Computed values

DFT (r2SCAN) run on reduced-density amorphous InGaZnO4 (ρ = 5.53 g cm⁻³), O atom (bonded to 1 In, 2 Ga and 1 Zn; 3.66 Å from the defect) at interstitial H (charge -1; as H on metal; nearest metals Zn at 1.6 Å, Zn at 2.0 Å, Zn at 2.6 Å, Ga at 3.1 Å and Ga at 3.2 Å) (remark: not checked against measurements; a learned potential made the glass; usually not the lowest form at this charge; without the cell's charged background, about 0.2 eV higher per unit of positive charge; with the core hole its sign may differ) finished: initial-state O 1s binding-energy shift (relative to its element's mean in the defect-free film) = -0.42 eV, initial-state O 1s binding-energy shift (relative to the same atom without the defect) = 0.01 eV
DFT (r2SCAN) run on amorphous oxide with a metal composition of In:Ga:Zn = 2:1:1, O atom (bonded to 3 In and 1 Zn; 3.39 Å from the defect) at interstitial H (charge -1; as a hydroxyl; nearest metals In at 2.7 Å, In at 2.8 Å, In at 2.9 Å, Ga at 2.9 Å and Ga at 2.9 Å) (remark: not checked against measurements; a learned potential made the glass; metals trap two of the electrons, and in HSE06 such forms are almost never as stable as charge +1; includes a lasting rearrangement of the glass; without the cell's charged background, about 0.2 eV higher per unit of positive charge; with the core hole its sign may differ) finished: initial-state O 1s binding-energy shift (relative to its element's mean in the defect-free film) = 0.06 eV, initial-state O 1s binding-energy shift (relative to the same atom without the defect) = -0.04 eV
DFT (r2SCAN) run on indium zinc oxide (amorphous, 1 In per 5 Zn), O atom (bonded to 5 Zn; to 1 In and 3 Zn without the defect; 3.52 Å from the defect) at interstitial H (charge +1; as a hydroxyl; nearest metals Zn at 2.4 Å, Zn at 2.4 Å, Zn at 2.4 Å, Zn at 2.5 Å and Zn at 2.5 Å) (remark: not checked against measurements; a learned potential made the glass; without the cell's charged background, about 0.2 eV higher per unit of positive charge; with the core hole its sign may differ) finished: initial-state O 1s binding-energy shift (relative to its element's mean in the defect-free film) = 0.49 eV, initial-state O 1s binding-energy shift (relative to the same atom without the defect) = 0.72 eV
DFT (r2SCAN) run on amorphous oxide with a metal composition of In:Ga:Zn = 10:1:1, O atom (bonded to 3 In and 1 Ga; 2.77 Å from the defect) at an O vacancy (charge 0; the missing O was bonded to 4 In; nearest metals In at 1.7 Å, In at 2.3 Å, In at 2.6 Å, In at 2.7 Å and Ga at 3.4 Å) (remark: not checked against measurements; a learned potential made the glass; it may ionize in a larger cell; with the core hole its sign may differ) finished: initial-state O 1s binding-energy shift (relative to its element's mean in the defect-free film) = -0.13 eV, initial-state O 1s binding-energy shift (relative to the same atom without the defect) = 0.26 eV
DFT (r2SCAN) run on amorphous oxide with a metal composition of In:Ga:Zn = 4:2:3, O atom (bonded to 2 In, 1 Ga and 1 Zn; 2.79 Å from the defect) at interstitial H (charge +1; as a hydroxyl; nearest metals Ga at 2.3 Å, Zn at 2.4 Å, Ga at 2.8 Å, In at 3.1 Å and Zn at 3.2 Å) (remark: not checked against measurements; a learned potential made the glass; without the cell's charged background, about 0.2 eV higher per unit of positive charge; with the core hole its sign may differ) finished: initial-state O 1s binding-energy shift (relative to its element's mean in the defect-free film) = 0.12 eV, initial-state O 1s binding-energy shift (relative to the same atom without the defect) = -0.15 eV
DFT (r2SCAN) run on amorphous In-Zn oxide (In:Zn = 1:1), O atom (bonded to 1 In and 3 Zn; to 1 In and 4 Zn without the defect; 3.95 Å from the defect) at interstitial H (charge +1; as a hydroxyl; nearest metals Zn at 2.4 Å, In at 2.5 Å, Zn at 2.6 Å, In at 2.7 Å and Zn at 2.7 Å) (remark: not checked against measurements; a learned potential made the glass; includes a lasting rearrangement of the glass; without the cell's charged background, about 0.2 eV higher per unit of positive charge; with the core hole its sign may differ) finished: initial-state O 1s binding-energy shift (relative to its element's mean in the defect-free film) = -0.29 eV, initial-state O 1s binding-energy shift (relative to the same atom without the defect) = 0.07 eV
DFT (r2SCAN) run on amorphous oxide with a metal composition of In:Ga:Zn = 1:1:4, O atom (neighbours Zn at 1.93 Å (which has 4 O), Zn at 1.94 Å (4 O), Zn at 1.94 Å (4 O), In at 2.16 Å (6 O)), defect-free quenched configuration #2 (remark: not checked against measurements; a learned potential made the glass) finished: initial-state O 1s binding-energy shift (relative to its element's mean in the defect-free film) = -0.11 eV
DFT (r2SCAN) run on amorphous In-Ga oxide (In:Ga = 1:1), O atom (bonded to 3 In and 1 Ga; 2.93 Å from the defect) at interstitial H (charge +1; as a hydroxyl; nearest metals Ga at 2.5 Å, Ga at 2.6 Å, In at 2.7 Å, In at 3.0 Å and In at 3.0 Å) (remark: not checked against measurements; a learned potential made the glass; without the cell's charged background, about 0.2 eV higher per unit of positive charge; with the core hole its sign may differ) finished: initial-state O 1s binding-energy shift (relative to its element's mean in the defect-free film) = 0.05 eV, initial-state O 1s binding-energy shift (relative to the same atom without the defect) = 0.25 eV
DFT (r2SCAN) run on amorphous oxide with a metal composition of In:Ga:Zn = 1:2:1, O atom (bonded to 1 In and 2 Ga; 3.60 Å from the defect) at an O vacancy holding one H (charge -1; as H on metal; the missing O was bonded to 1 In, 1 Ga and 1 Zn; nearest metals In at 2.0 Å, Zn at 2.1 Å, Ga at 2.6 Å, Ga at 3.2 Å and Zn at 3.5 Å) (remark: not checked against measurements; a learned potential made the glass; metals trap two of the electrons, and in HSE06 such forms are almost never as stable as charge +1; includes a lasting rearrangement of the glass; without the cell's charged background, about 0.2 eV higher per unit of positive charge; with the core hole its sign may differ) finished: initial-state O 1s binding-energy shift (relative to its element's mean in the defect-free film) = -0.08 eV, initial-state O 1s binding-energy shift (relative to the same atom without the defect) = -0.15 eV
DFT (r2SCAN) run on amorphous oxide with a metal composition of In:Ga:Zn = 5:1:6, O atom (bonded to 3 In and 1 Zn; to 2 In and 1 Zn without the defect; 3.42 Å from the defect) at an O vacancy holding one H (charge -1; as H on metal; the missing O was bonded to 2 In and 2 Zn; nearest metals Zn at 2.0 Å, Zn at 2.1 Å, In at 2.1 Å, In at 2.3 Å and In at 3.7 Å) (remark: not checked against measurements; a learned potential made the glass; metals trap two of the electrons, and in HSE06 such forms are almost never as stable as charge +1; includes a lasting rearrangement of the glass; without the cell's charged background, about 0.2 eV higher per unit of positive charge; with the core hole its sign may differ) finished: initial-state O 1s binding-energy shift (relative to its element's mean in the defect-free film) = 0.15 eV, initial-state O 1s binding-energy shift (relative to the same atom without the defect) = 0.42 eV
DFT (r2SCAN) run on amorphous oxide with a metal composition of In:Ga:Zn = 5:1:3, O atom (bonded to 1 In and 2 Ga; 3.64 Å from the defect) at an O vacancy holding one H (charge -1; as H on metal; the missing O was bonded to 2 In, 1 Ga and 1 Zn; nearest metals In at 1.8 Å, In at 1.9 Å, In at 2.7 Å, In at 3.3 Å and Ga at 3.6 Å) (remark: not checked against measurements; a learned potential made the glass; it may ionize in a larger cell; metals trap two of the electrons, and in HSE06 such forms are almost never as stable as charge +1; without the cell's charged background, about 0.2 eV higher per unit of positive charge; with the core hole its sign may differ) finished: initial-state O 1s binding-energy shift (relative to its element's mean in the defect-free film) = -0.01 eV, initial-state O 1s binding-energy shift (relative to the same atom without the defect) = -0.59 eV
DFT (r2SCAN) run on amorphous In-Ga-Zn oxide (In:Ga:Zn = 1:1:2), O atom (bonded to 2 Ga and 1 Zn; 2.85 Å from the defect) at interstitial H (charge -1; as a hydroxyl; nearest metals Zn at 2.5 Å, Zn at 2.5 Å, Zn at 2.6 Å, Ga at 2.7 Å and In at 2.8 Å) (remark: not checked against measurements; a learned potential made the glass; metals trap two of the electrons, and in HSE06 such forms are almost never as stable as charge +1; includes a lasting rearrangement of the glass; without the cell's charged background, about 0.2 eV higher per unit of positive charge; with the core hole its sign may differ) finished: initial-state O 1s binding-energy shift (relative to its element's mean in the defect-free film) = -0.11 eV, initial-state O 1s binding-energy shift (relative to the same atom without the defect) = -0.29 eV